compound & system & theory & remark & result \\
\hline
As$_2$Se$_3$ glass & reaction As-Se + HCl → As-Cl + H-Se of one molecule with one As-Se bond, for one representative 2.42 Å As–Se bond, attacked As coordinated by 3 Se, leaving Se by 2 As, As–Se–As angle 100° & r2SCAN+rVV10 & barely checked against measurements; a learned potential made the glass; probably about 0.2 eV too low, to judge by coupled cluster on molecules; a higher saddle may lie on the way & transition-state energy (relative to the free gas and the empty glass) 1.19 eV; activation barrier (from the molecule's lowest state beside the bond) 0.40 eV \\
Si(111), with one F on each top Si atom & etch step (*Si)3Si• + PF5(g) → (*Si)3SiF + PF4(g) (the dangling bond taking F from PF5), 1.15 nm² cell & HSE06-D3(BJ)//r2SCAN+rVV10 & this method missed its lab check on barriers; a structure isn't fully relaxed; semilocal DFT tends to lower or remove radicals' barriers & transition-state energy (relative to the separated reactants) 0.82 eV \\